Relaxed structures from a DFT study of these cases:
- a C vacancy with added 4 H near the interface of SiO2 on the polar faces of 4H-SiC
- a C vacancy near the interface of SiO2 on the polar faces of 4H-SiC

They can include metastable forms and reference structures, such as a clean host or a free molecule. Learned potentials proposed many of the starting structures, and made any amorphous part.

A periodic cell (C90H12O63Si120, charge +2), relaxed in r2SCAN:
285
Lattice="11.0972 0 0 -0.4268 11.089 0 -0.8096 0.6209 25.9901" pbc="T T T"
C 4.073 4.637 0.487
C 4.939 1.636 0.626
C 3.184 7.626 0.605
C 10.863 0.109 0.738
C 7.973 1.038 0.709
C 1.896 2.382 0.734
C 0.983 5.302 0.704
C 6.172 6.864 0.676
C 8.291 9.024 0.681
C 2.329 10.559 0.733
C 10.023 3.05 0.761
C 7.045 3.89 0.752
C 9.196 6.067 0.794
C 0.196 8.289 0.781
C 5.315 9.815 0.762
Si 2.766 5.856 1.138
Si 3.636 2.901 1.202
Si 7.047 10.318 1.234
Si 1.47 0.659 1.345
Si 6.607 2.174 1.31
Si 0.615 3.579 1.348
Si 5.75 5.132 1.261
Si 7.866 7.321 1.325
Si 4.89 8.083 1.303
Si 1.908 8.818 1.312
Si 9.996 9.498 1.348
Si 4.044 11.042 1.328
Si 8.75 4.318 1.356
Si -0.212 6.586 1.408
Si 9.647 1.361 1.461
C 3.631 2.901 3.139
C 2.764 5.848 3.104
C 1.481 0.667 3.235
C 6.611 2.152 3.208
C 0.63 3.609 3.236
C 8.75 4.361 3.237
C 5.743 5.114 3.173
C 7.889 7.32 3.218
C 4.893 8.07 3.197
C 1.917 8.806 3.211
C 10.015 9.52 3.241
C 7.05 10.309 3.167
C 4.048 11.034 3.216
C 9.62 1.384 3.303
C -0.207 6.575 3.271
Si 6.188 0.425 3.816
Si 3.196 1.178 3.815
Si 8.323 2.634 3.84
Si 5.324 3.389 3.799
Si 2.349 4.133 3.779
Si 7.451 5.596 3.822
Si 4.462 6.341 3.794
Si 1.511 7.075 3.825
Si 6.605 8.572 3.809
Si 3.619 9.302 3.828
Si 0.226 1.895 3.887
Si 10.461 4.847 3.856
Si 9.595 7.805 3.863
Si 0.633 10.027 3.852
Si 8.741 10.75 3.867
C 6.19 0.415 5.721
C 3.198 1.173 5.728
C 8.334 2.637 5.726
C 5.33 3.383 5.713
C 2.348 4.139 5.696
C 7.456 5.596 5.732
C 4.469 6.343 5.72
C 1.508 7.078 5.737
C 6.604 8.567 5.725
C 3.621 9.294 5.733
C 0.221 1.899 5.775
C 10.462 4.856 5.75
C 9.597 7.809 5.758
C 0.637 10.031 5.762
C 8.74 10.756 5.762
Si 6.629 2.141 6.288
Si 3.609 2.908 6.312
Si 0.655 3.632 6.349
Si 8.753 4.365 6.32
Si 5.742 5.111 6.328
Si -0.201 6.585 6.349
Si 7.878 7.331 6.343
Si 4.051 11.014 6.323
Si 1.5 0.67 6.377
Si 9.603 1.394 6.354
Si 2.774 5.847 6.359
Si 4.9 8.068 6.352
Si 1.923 8.802 6.369
Si 10.025 9.533 6.378
Si 7.032 10.279 6.371
C 9.602 1.391 8.245
C 6.649 2.144 8.178
C 3.601 2.908 8.21
C 0.66 3.635 8.243
C 8.774 4.367 8.233
C -0.198 6.591 8.241
C 7.87 7.334 8.235
C 4.055 11.01 8.232
C 1.501 0.675 8.289
C 5.747 5.104 8.258
C 2.775 5.843 8.281
C 4.9 8.066 8.269
C 1.927 8.807 8.28
C 10.024 9.538 8.277
C 7.029 10.287 8.288
Si 4.907 1.675 8.668
Si 7.058 3.873 8.697
Si 10.069 3.098 8.827
Si 9.18 6.132 8.811
Si 7.907 0.919 8.898
Si 1.919 2.409 8.904
Si 4.03 4.595 8.907
Si 1.061 5.352 8.9
Si 6.174 6.835 8.891
Si 3.2 7.568 8.912
Si 0.214 8.311 8.891
Si 8.311 9.046 8.898
Si 5.322 9.792 8.907
Si 2.36 10.536 8.9
Si -0.64 11.262 8.898
H 4.968 1.826 10.115
H 6.062 3.235 10.149
C 10.03 3.083 10.699
C 9.138 6.093 10.668
C 7.968 0.887 10.84
C 1.834 2.43 10.831
C 6.843 3.73 10.765
C 1.036 5.348 10.82
C 6.155 6.804 10.804
C 3.195 7.559 10.833
C 0.198 8.298 10.79
C 8.303 9.022 10.803
C 5.318 9.795 10.836
C 2.372 10.554 10.811
C -0.633 11.255 10.801
C 4.014 4.557 10.855
Si 8.748 4.331 11.088
Si 1.479 0.679 11.429
Si -0.266 6.566 11.4
Si 7.874 7.285 11.406
Si 1.898 8.792 11.44
Si 10.019 9.534 11.41
H 5.627 1.139 11.512
Si 9.653 1.401 11.472
H 4.061 1.632 11.536
Si 0.56 3.643 11.464
Si 5.705 5.1 11.475
Si 2.732 5.845 11.485
Si 4.893 8.043 11.494
Si 7.048 10.25 11.467
Si 4.013 10.867 11.629
Si 6.843 2.042 11.716
Si 3.385 2.975 11.68
C 8.66 4.306 12.815
C 1.48 0.684 13.285
C 5.785 5.079 13.331
C -0.309 6.537 13.296
C 7.887 7.262 13.298
C 1.867 8.803 13.313
C 10.01 9.557 13.28
C 0.533 3.635 13.417
C 2.754 5.865 13.393
C 4.904 8.052 13.436
C 7.017 10.272 13.355
C 9.591 1.448 13.457
C 4.013 10.969 13.49
C 6.645 2.163 13.563
C 3.525 2.959 13.599
Si 10.168 4.804 13.831
Si 7.613 5.441 13.824
Si 1.391 7.082 13.924
Si 9.58 7.817 13.873
Si 0.605 10.051 13.917
Si 3.139 1.148 14.04
Si 0.226 1.878 14.025
Si 8.382 2.884 13.978
Si 4.519 6.305 13.983
Si 6.653 8.514 13.997
Si 8.731 10.767 13.968
Si 6.173 0.383 14.074
Si 5.325 3.426 14.063
Si 2.184 4.232 14.134
Si 3.532 9.189 14.103
C 8.74 4.442 15.152
H 1.221 7.164 15.369
O 9.522 7.941 15.499
O 4.751 6.174 15.602
O 6.977 8.55 15.62
O 0.641 10.223 15.557
O 8.724 10.505 15.591
O 2.945 0.998 15.656
O 0.439 1.68 15.674
O 5.509 3.653 15.675
O 1.872 4.537 15.719
O 3.29 8.911 15.696
O 5.605 11.429 15.669
H 8.763 4.508 16.237
Si 8.472 8.996 16.177
Si 1.505 0.543 16.28
Si 5.138 4.939 16.602
Si 6.216 0.715 17.228
H 10.426 1.857 17.164
Si 2.326 5.147 17.171
O 2.386 6.761 17.152
Si 3.054 8.242 17.183
O 7.444 1.758 17.317
O 3.808 4.565 17.428
O 6.216 5.322 17.726
O 8.721 8.943 17.738
O 4.875 1.437 17.786
O 4.53 8.165 17.815
O 1.187 11.513 17.871
O 10.005 1.546 17.974
O 6.082 10.384 17.954
O 2.082 9.134 18.107
Si 8.586 2.158 18.401
O 1.444 4.569 18.387
O 8.685 3.783 18.501
O 8.922 6.475 18.716
Si 5.551 9.043 18.705
Si 8.364 7.974 18.988
Si 1.447 10.337 18.994
O 6.752 8.044 19.108
Si 4.537 2.201 19.186
O 2.975 2.591 19.291
Si 5.864 5.035 19.331
O 5.472 3.474 19.428
Si 8.691 5.067 19.5
Si 1.861 3.677 19.699
O 0.022 10.011 19.654
O 8.133 1.456 19.783
H 4.81 5.912 19.83
O 4.779 9.524 20.021
O 0.52 2.954 20.245
O 7.227 5.21 20.181
O 2.46 10.683 20.225
O 4.947 1.146 20.328
O 9.026 8.58 20.313
O 9.812 4.854 20.631
Si 4.019 10.755 20.719
Si 10.067 9.696 20.841
O 2.426 4.634 20.905
Si 8.645 1.17 21.287
Si -0.529 3.593 21.32
O 9.233 10.994 21.319
O 9.485 2.485 21.741
O 1.052 6.706 21.745
O -0.228 9.044 22.085
O 7.329 0.923 22.211
Si 1.638 5.255 22.186
O 4.5 10.654 22.261
O 0.391 4.232 22.515
Si 0.198 7.647 22.75
Si 5.615 11.516 23.079
O 9.967 6.805 23.187
O 2.524 5.529 23.514
O 5.229 1.575 23.837
O 1.145 7.921 24.043
O 8.834 4.467 24.083
O 4.104 3.706 24.202
O 3.948 8.181 24.249
O 2.621 1.589 24.347
O 9.785 2.037 24.302
O 5.092 5.988 24.295
O 6.693 8.244 24.254
O 2.404 10.118 24.314
O 8.717 10.377 24.31
O 6.165 10.652 24.317
O 0.008 11.23 24.309
Si 9.597 5.882 24.45
Si 3.686 5.183 24.587
Si 4.072 2.212 24.73
Si 2.453 8.562 24.741
Si 5.335 7.513 24.791
Si 7.33 9.666 24.814
Si 1.508 11.318 24.874
Si 9.643 11.625 24.858
Si 8.809 3.124 25.018
O 7.461 2.137 25.304
O -0.087 5.662 25.267
O 8.564 6.776 25.339
H 1.006 3.014 25.628
H 6.266 4.503 25.646
H -0.634 8.862 25.676
H 4.471 10.442 25.659

A periodic cell (C90H12O63Si120, charge +1, net moment 1 μB), relaxed in r2SCAN:
285
Lattice="11.0972 0 0 -0.4268 11.089 0 -0.8096 0.6209 25.9901" pbc="T T T"
C 4.068 4.633 0.489
C 4.934 1.632 0.627
C 3.178 7.623 0.607
C 10.854 0.106 0.742
C 7.966 1.035 0.714
C 1.889 2.379 0.735
C 0.976 5.298 0.706
C 6.166 6.86 0.679
C 8.284 9.02 0.685
C 2.322 10.556 0.734
C 10.016 3.047 0.764
C 7.038 3.886 0.756
C 9.188 6.062 0.798
C 0.187 8.285 0.782
C 5.309 9.811 0.763
Si 2.759 5.853 1.143
Si 3.629 2.896 1.208
Si 7.04 10.315 1.244
Si 6.601 2.171 1.319
Si 5.745 5.128 1.27
Si 7.859 7.317 1.333
Si 4.885 8.08 1.308
Si 1.9 8.814 1.316
Si 4.038 11.038 1.333
Si 1.462 0.657 1.351
Si 0.607 3.575 1.355
Si 8.742 4.313 1.367
Si -0.22 6.582 1.414
Si 9.989 9.495 1.356
Si 9.638 1.359 1.47
C 3.623 2.897 3.139
C 2.756 5.845 3.101
C 1.471 0.664 3.235
C 6.602 2.147 3.211
C 0.619 3.605 3.236
C 8.74 4.354 3.244
C 5.735 5.11 3.175
C 7.881 7.315 3.221
C 4.887 8.065 3.196
C 1.908 8.801 3.209
C 10.006 9.517 3.243
C 7.042 10.306 3.171
C 4.041 11.03 3.217
C 9.608 1.383 3.31
C -0.216 6.569 3.272
Si 6.18 0.424 3.828
Si 3.187 1.173 3.818
Si 5.317 3.385 3.808
Si 2.338 4.13 3.781
Si 7.443 5.591 3.835
Si 4.454 6.336 3.799
Si 1.502 7.07 3.828
Si 6.598 8.567 3.816
Si 3.611 9.295 3.829
Si 0.216 1.892 3.895
Si 8.308 2.63 3.861
Si 10.449 4.842 3.868
Si 9.587 7.801 3.87
Si 0.625 10.023 3.857
Si 8.733 10.747 3.877
C 6.18 0.413 5.727
C 3.188 1.168 5.723
C 8.312 2.632 5.747
C 5.319 3.38 5.714
C 2.333 4.138 5.688
C 7.447 5.593 5.736
C 4.461 6.337 5.715
C 1.498 7.072 5.734
C 6.597 8.563 5.726
C 3.611 9.284 5.724
C 0.21 1.895 5.779
C 10.446 4.85 5.754
C 9.591 7.806 5.76
C 0.629 10.027 5.762
C 8.732 10.753 5.767
Si 6.605 2.139 6.329
Si 3.595 2.91 6.305
Si 5.735 5.106 6.344
Si 4.039 11.002 6.321
Si 1.491 0.667 6.382
Si 9.59 1.393 6.369
Si 0.642 3.631 6.357
Si 8.735 4.362 6.355
Si 2.767 5.842 6.362
Si -0.21 6.577 6.356
Si 7.871 7.325 6.351
Si 4.892 8.06 6.351
Si 1.914 8.794 6.371
Si 10.018 9.53 6.385
Si 7.024 10.276 6.379
C 6.598 2.131 8.229
C 3.58 2.915 8.181
C 0.647 3.633 8.246
C 8.739 4.359 8.242
C 5.732 5.103 8.245
C -0.203 6.583 8.242
C 7.87 7.331 8.237
C 4.038 10.986 8.212
C 1.494 0.672 8.288
C 9.588 1.393 8.252
C 2.768 5.837 8.277
C 4.895 8.059 8.26
C 1.919 8.795 8.275
C 10.022 9.536 8.279
C 7.024 10.283 8.288
Si 4.851 1.656 8.662
Si 10.047 3.11 8.842
Si 7.007 3.859 8.828
Si 9.174 6.117 8.823
Si 7.888 0.921 8.909
Si 1.912 2.411 8.903
Si 4.037 4.59 8.899
Si 1.059 5.348 8.903
Si 6.173 6.826 8.886
Si 3.199 7.559 8.91
Si 0.21 8.302 8.895
Si 8.308 9.045 8.901
Si 5.317 9.782 8.903
Si 2.35 10.521 8.899
Si -0.649 11.265 8.902
H 4.558 1.721 10.09
C 10.054 3.101 10.713
C 7.036 3.879 10.692
C 9.187 6.134 10.68
C 7.949 0.916 10.838
C 1.866 2.428 10.829
C 4.053 4.551 10.839
C 1.06 5.346 10.824
C 6.178 6.809 10.793
C 3.208 7.551 10.829
C 0.212 8.301 10.793
C 8.312 9.043 10.803
C 5.335 9.752 10.825
C 2.361 10.526 10.806
C -0.63 11.265 10.802
H 5.544 1.972 10.948
Si 8.777 4.384 11.121
Si 1.493 0.678 11.423
H 5.504 0.986 11.404
Si 5.781 5.074 11.414
Si -0.238 6.574 11.409
Si 7.895 7.298 11.4
Si 1.907 8.785 11.435
Si 10.031 9.541 11.407
Si 9.651 1.417 11.464
Si 0.584 3.639 11.467
Si 2.766 5.831 11.475
Si 4.914 8.024 11.486
Si 7.047 10.272 11.458
H 4.056 1.574 11.63
Si 6.895 2.245 11.585
Si 4.008 10.834 11.618
Si 3.436 2.967 11.669
C 8.75 4.335 12.85
C 1.5 0.682 13.284
C 5.825 5.075 13.294
C -0.274 6.541 13.313
C 7.912 7.27 13.298
C 1.89 8.797 13.312
C 10.03 9.561 13.278
C 7.033 10.276 13.345
C 0.567 3.633 13.428
C 2.785 5.858 13.384
C 4.928 8.044 13.43
C 9.607 1.452 13.452
C 6.654 2.182 13.459
C 4.024 10.94 13.499
C 3.553 2.959 13.597
Si 7.649 5.442 13.824
Si 10.21 4.806 13.876
Si 1.426 7.078 13.923
Si 9.606 7.82 13.87
Si 0.628 10.048 13.909
Si 6.191 0.409 14.015
Si 3.167 1.142 14.031
Si 0.245 1.878 14.019
Si 8.4 2.891 13.956
Si 5.358 3.426 14.022
Si 4.558 6.291 13.956
Si 6.673 8.519 13.987
Si 8.746 10.775 13.954
Si 2.218 4.224 14.125
Si 3.557 9.182 14.1
C 8.748 4.433 15.182
H 1.274 7.156 15.37
O 9.544 7.95 15.499
O 6.072 0.427 15.622
O 5.552 3.637 15.644
O 4.781 6.155 15.582
O 6.995 8.562 15.616
O 0.667 10.214 15.554
O 8.742 10.518 15.583
O 2.962 1.003 15.653
O 0.448 1.668 15.676
O 1.9 4.533 15.715
O 3.312 8.898 15.698
Si 8.492 9.008 16.162
Si 1.525 0.538 16.268
H 8.732 4.481 16.268
Si 5.172 4.917 16.57
H 10.424 1.811 17.138
Si 6.231 0.744 17.189
Si 2.364 5.134 17.16
O 2.423 6.746 17.166
Si 3.074 8.233 17.177
O 7.461 1.78 17.326
O 3.846 4.542 17.41
O 6.244 5.305 17.703
O 8.752 8.958 17.727
O 4.894 1.458 17.774
O 4.547 8.165 17.819
O 6.083 10.398 17.899
O 1.208 11.505 17.863
O 10.024 1.546 17.977
O 2.095 9.118 18.107
Si 8.608 2.162 18.404
O 1.48 4.566 18.382
O 8.712 3.785 18.522
O 8.947 6.485 18.715
Si 5.576 9.061 18.674
Si 8.389 7.988 18.969
Si 1.47 10.332 18.983
O 6.778 8.063 19.079
Si 4.557 2.212 19.177
O 2.992 2.588 19.303
Si 5.879 5.044 19.306
O 5.483 3.487 19.439
Si 8.706 5.08 19.502
Si 1.879 3.68 19.698
O 0.049 10.018 19.665
O 8.152 1.454 19.786
H 4.826 5.931 19.789
O 4.83 9.547 20.004
O 0.529 2.968 20.241
O 7.236 5.23 20.168
O 2.492 10.68 20.209
O 4.973 1.155 20.318
O 9.042 8.591 20.302
O 9.817 4.867 20.645
Si 4.049 10.762 20.703
Si 10.084 9.7 20.84
O 2.438 4.636 20.909
Si 8.66 1.172 21.291
Si -0.52 3.601 21.319
O 9.25 10.998 21.325
O 9.499 2.489 21.741
O 1.051 6.703 21.749
O -0.226 9.039 22.089
O 7.343 0.928 22.216
Si 1.646 5.255 22.189
O 4.515 10.658 22.249
O 0.401 4.229 22.518
Si 0.195 7.642 22.755
Si 5.622 11.521 23.078
O 9.962 6.801 23.19
O 2.527 5.532 23.517
O 5.227 1.576 23.832
O 1.142 7.914 24.046
O 8.831 4.46 24.083
O 4.098 3.702 24.202
O 2.621 1.582 24.346
O 9.776 2.032 24.304
O 5.09 5.985 24.297
O 3.943 8.177 24.251
O 6.685 8.245 24.257
O 2.395 10.113 24.313
O 8.713 10.372 24.314
O 6.164 10.654 24.316
O 0.003 11.231 24.313
Si 9.59 5.877 24.454
Si 3.685 5.18 24.595
Si 4.071 2.208 24.733
Si 2.449 8.558 24.747
Si 5.33 7.51 24.798
Si 7.324 9.665 24.821
Si 1.503 11.314 24.879
Si 9.637 11.622 24.866
Si 8.802 3.12 25.025
O 7.453 2.134 25.307
O -0.093 5.66 25.268
O 8.551 6.764 25.34
H 0.998 3.011 25.63
H 6.262 4.498 25.651
H -0.645 8.858 25.677
H 4.468 10.44 25.66

A periodic cell (C90H12O63Si120), relaxed in r2SCAN:
285
Lattice="11.0972 0 0 -0.4268 11.089 0 -0.8096 0.6209 25.9901" pbc="T T T"
C 4.068 4.647 0.482
C 4.936 1.647 0.624
C 3.178 7.636 0.603
C 10.858 0.119 0.74
C 7.969 1.049 0.711
C 1.892 2.391 0.732
C 7.041 3.901 0.746
C 0.978 5.311 0.702
C 6.167 6.874 0.671
C 8.286 9.036 0.68
C 2.324 10.571 0.733
C 10.02 3.061 0.761
C 9.191 6.078 0.789
C 0.19 8.301 0.776
C 5.31 9.827 0.758
Si 2.76 5.865 1.143
Si 3.631 2.91 1.208
Si 7.042 10.33 1.244
Si 6.604 2.186 1.317
Si 5.747 5.142 1.264
Si 7.862 7.332 1.328
Si 4.886 8.096 1.304
Si 1.902 8.829 1.316
Si 4.04 11.054 1.336
Si 1.466 0.671 1.354
Si 0.612 3.587 1.356
Si 8.745 4.329 1.361
Si -0.217 6.598 1.408
Si 9.991 9.509 1.357
Si 9.642 1.373 1.469
C 3.627 2.91 3.135
C 2.756 5.856 3.096
C 1.476 0.679 3.236
C 6.606 2.164 3.204
C 0.627 3.618 3.234
C 8.747 4.372 3.232
C 5.737 5.125 3.164
C 7.885 7.333 3.21
C 4.889 8.083 3.186
C 1.912 8.818 3.205
C 10.01 9.533 3.24
C 7.045 10.322 3.166
C 4.044 11.047 3.215
C 9.614 1.396 3.304
C -0.211 6.588 3.261
Si 6.184 0.44 3.829
Si 3.191 1.189 3.828
Si 5.319 3.4 3.806
Si 2.346 4.14 3.79
Si 7.447 5.609 3.825
Si 4.454 6.354 3.791
Si 1.506 7.086 3.828
Si 6.6 8.583 3.814
Si 3.615 9.313 3.832
Si 0.22 1.906 3.901
Si 8.316 2.646 3.853
Si 10.46 4.859 3.859
Si 9.591 7.817 3.868
Si 0.629 10.038 3.862
Si 8.735 10.762 3.879
C 6.185 0.432 5.721
C 3.193 1.182 5.73
C 8.325 2.652 5.727
C 5.323 3.396 5.705
C 2.347 4.144 5.7
C 10.466 4.871 5.733
C 7.451 5.612 5.715
C 4.457 6.359 5.692
C 1.505 7.091 5.728
C 6.599 8.579 5.718
C 3.616 9.305 5.721
C 0.211 1.908 5.782
C 9.594 7.822 5.754
C 0.633 10.043 5.762
C 8.733 10.768 5.765
Si 6.619 2.162 6.317
Si 3.612 2.913 6.336
Si 8.756 4.386 6.325
Si 5.73 5.132 6.318
Si 7.873 7.341 6.348
Si 4.047 11.019 6.335
Si 1.494 0.681 6.397
Si 9.587 1.408 6.377
Si 0.649 3.644 6.362
Si 2.771 5.858 6.362
Si -0.201 6.597 6.354
Si 4.892 8.076 6.35
Si 1.921 8.814 6.378
Si 10.021 9.546 6.39
Si 7.024 10.292 6.384
C 6.627 2.175 8.191
C 3.607 2.905 8.233
C 0.651 3.645 8.243
C 8.771 4.394 8.186
C 5.719 5.142 8.192
C -0.192 6.608 8.233
C 7.87 7.348 8.229
C 4.893 8.072 8.25
C 4.052 11.008 8.215
C 1.494 0.684 8.297
C 9.575 1.405 8.261
C 2.769 5.85 8.267
C 1.929 8.821 8.276
C 10.022 9.553 8.277
C 7.019 10.297 8.285
Si 4.914 1.662 8.706
Si 7.028 3.933 8.734
Si 10.041 3.127 8.835
Si 9.187 6.141 8.812
Si 7.859 0.94 8.923
Si 1.912 2.421 8.923
Si 4.042 4.609 8.9
Si 1.06 5.362 8.901
Si 6.168 6.842 8.88
Si 3.199 7.574 8.912
Si 0.22 8.327 8.899
Si 8.307 9.06 8.901
Si 5.314 9.785 8.919
Si 2.368 10.549 8.927
Si -0.656 11.283 8.915
H 5.006 1.555 10.163
C 7.081 4.074 10.543
C 10.024 3.114 10.699
C 9.212 6.17 10.67
C 1.848 2.448 10.833
H 7.124 3.041 10.849
C 4.034 4.585 10.822
C 1.048 5.355 10.816
C 6.17 6.814 10.787
C 3.197 7.559 10.824
C 0.23 8.333 10.793
C 8.318 9.035 10.801
C 5.325 9.718 10.828
C 2.411 10.57 10.83
C -0.668 11.29 10.81
C 7.838 0.911 10.86
Si 8.782 4.431 11.099
Si 1.489 0.691 11.422
Si 5.774 5.078 11.393
Si -0.228 6.601 11.401
Si 7.89 7.292 11.392
Si 1.936 8.828 11.434
Si 10.028 9.553 11.408
Si 9.562 1.441 11.469
H 3.968 1.538 11.52
H 5.41 2.698 11.491
Si 0.565 3.64 11.457
Si 2.756 5.84 11.462
Si 4.904 8.026 11.473
Si 7.025 10.22 11.454
Si 3.468 2.963 11.642
Si 4.155 10.966 11.659
Si 6.329 1.566 11.83
C 8.706 4.3 12.825
C 1.48 0.67 13.286
C 5.811 5.022 13.287
C -0.293 6.522 13.304
C 7.899 7.242 13.292
C 1.871 8.778 13.312
C 10.014 9.545 13.281
C 9.575 1.431 13.443
C 0.543 3.618 13.421
C 2.768 5.838 13.373
C 4.908 8.011 13.427
C 7.008 10.232 13.36
C 6.623 2.062 13.643
C 3.542 2.934 13.581
C 3.995 10.898 13.57
Si 7.627 5.408 13.811
Si 8.349 2.845 13.924
Si 10.173 4.777 13.854
Si 4.542 6.256 13.943
Si 1.409 7.057 13.912
Si 9.591 7.799 13.864
Si 0.616 10.034 13.905
Si 3.149 1.123 14.032
Si 0.214 1.861 14.004
Si 5.341 3.372 14.046
Si 6.653 8.475 13.982
Si 8.721 10.75 13.953
Si 2.207 4.198 14.104
Si 3.532 9.155 14.105
Si 5.723 11.397 14.153
C 8.724 4.399 15.159
H 1.262 7.126 15.361
O 9.531 7.927 15.499
O 4.753 6.136 15.579
O 6.974 8.509 15.617
O 0.662 10.204 15.554
O 8.716 10.485 15.588
O 2.927 1.035 15.663
O 0.399 1.646 15.67
O 5.51 3.625 15.67
O 1.908 4.507 15.707
O 3.289 8.844 15.707
O 5.624 11.252 15.756
H 8.716 4.453 16.244
Si 8.464 8.971 16.155
Si 1.498 0.537 16.259
Si 5.144 4.91 16.578
H 10.378 1.754 17.094
Si 2.343 5.109 17.154
O 2.39 6.723 17.195
Si 3.056 8.205 17.184
Si 6.212 0.656 17.267
O 7.423 1.723 17.338
O 3.828 4.542 17.443
O 6.218 5.292 17.719
O 8.689 8.917 17.73
O 4.864 1.403 17.788
O 4.529 8.145 17.843
O 1.185 11.494 17.86
O 10 1.528 17.956
O 2.087 9.104 18.119
O 6.08 10.377 18.09
Si 8.584 2.135 18.388
O 1.454 4.521 18.371
O 8.681 3.759 18.505
O 8.916 6.454 18.723
Si 5.535 9.003 18.759
Si 8.353 7.954 18.981
Si 1.449 10.321 18.974
Si 4.539 2.167 19.184
O 6.745 8.008 19.153
O 2.979 2.555 19.322
Si 5.856 5.002 19.312
O 5.471 3.44 19.44
Si 8.678 5.043 19.495
O 0.023 10.004 19.648
Si 1.862 3.652 19.691
O 8.148 1.448 19.787
H 4.803 5.876 19.821
O 4.745 9.447 20.085
O 0.519 2.938 20.249
O 7.214 5.181 20.177
O 2.453 10.673 20.221
O 4.963 1.101 20.317
O 9.032 8.563 20.302
O 9.798 4.832 20.633
Si 4.008 10.723 20.727
Si 10.067 9.682 20.827
O 2.418 4.62 20.897
Si 8.648 1.155 21.287
Si -0.532 3.578 21.318
O 9.228 10.974 21.32
O 1.046 6.695 21.739
O 9.494 2.463 21.753
O -0.228 9.035 22.077
O 7.325 0.915 22.207
Si 1.635 5.244 22.179
O 4.481 10.659 22.276
O 0.387 4.223 22.512
Si 0.197 7.641 22.745
Si 5.607 11.522 23.078
O 9.964 6.803 23.181
O 2.52 5.524 23.505
O 5.229 1.591 23.83
O 1.148 7.917 24.033
O 8.83 4.471 24.079
O 4.103 3.714 24.2
O 3.941 8.193 24.246
O 2.624 1.593 24.342
O 9.784 2.049 24.307
O 5.082 6.001 24.285
O 6.685 8.259 24.25
O 2.386 10.123 24.31
O 8.71 10.393 24.31
O 6.159 10.664 24.319
O 0.003 11.245 24.31
Si 9.591 5.886 24.451
Si 3.68 5.19 24.589
Si 4.072 2.221 24.734
Si 2.446 8.569 24.744
Si 5.328 7.525 24.793
Si 7.324 9.679 24.82
Si 1.503 11.328 24.88
Si 9.639 11.637 24.867
Si 8.806 3.133 25.025
O 7.458 2.147 25.302
O -0.093 5.672 25.263
O 8.553 6.781 25.33
H 1 3.021 25.627
H 6.264 4.51 25.642
H -0.642 8.878 25.67
H 4.467 10.46 25.656
